Computed values

Formula	Symmetry	Case	Method	Remark	Result
IrCuLaGe2(100) surface	I-4m2	8.3 Å thick film	r²SCAN+SOC	-	mean density of states in a window of roughly ±0.2 eV centred on EF 0.557 states/eV per atom
AlZr2Si2(010) surface	C2/c	5.2 Å thick film	hybrid DFT (HSE06)	-	mean density of states in a window of roughly ±0.2 eV centred on EF 0.361 states/eV per atom
Sn2In3PtY3	-	slab cut parallel to the (10-10) plane, ~13 Å thick, indexed on the ordered crystal's axes	DFT (r2SCAN)	-	mean density of states in a window of roughly ±0.2 eV centred on EF 0.328 states/eV per atom
NaCl-type BiGd(001) surface	-	15.7 Å thick film	SOGGA	doubtful: the average over energy may be far from the value at the Fermi level itself, and can even change the other way	mean density of states in a window of roughly ±0.2 eV centred on EF 0.184 states/eV per atom; spin polarization P close to the Fermi level 0.22 %
CuNiY(100) surface	Pmma	10.0 Å thick film	DFT (r2SCAN)	doubtful	mean density of states in a window of roughly ±0.2 eV centred on EF 0.672 states/eV per atom
Ga2La3Ge4(110) surface	C2/m	12.0 Å thick film	HISS	-	mean density of states in a window of roughly ±0.2 eV centred on EF 0.285 states/eV per atom
NiPt2Y3	P4/mmm	-	SG4	-	mean density of states in a window of roughly ±0.2 eV centred on EF 0.571 states/eV per atom
PtRhW(100) surface	I4mm	4.1 Å thick film	DFT (r2SCAN)	-	mean density of states in a window of roughly ±0.2 eV centred on EF 0.846 states/eV per atom
Ti2CO	-	slab cut parallel to the (110) plane, ~8 Å thick, outermost Ti replaced by Ni	DFT (PBEsol)	-	mean density of states in a window of roughly ±0.2 eV centred on EF 0.582 states/eV per atom
B2 CuGd	-	-	DFT (r2SCAN)	-	mean density of states in a window of roughly ±0.2 eV centred on EF 0.897 states/eV per atom; average band velocity magnitude at EF 4.465 10⁵ m/s; spin polarization P close to the Fermi level 20.24 %; maximum atom-resolved spin moment 7.226 Bohr magnetons
Al2InC(10-10) surface	P63/mmc	10.8 Å thick film	DFT (PBEsol)	-	mean density of states in a window of roughly ±0.2 eV centred on EF 0.295 states/eV per atom
NiPd5(10-10) surface	R32	6.7 Å thick film	DFT (PBEsol)	-	mean density of states in a window of roughly ±0.2 eV centred on EF 1.605 states/eV per atom; maximum atom-resolved spin moment 1.030 Bohr magnetons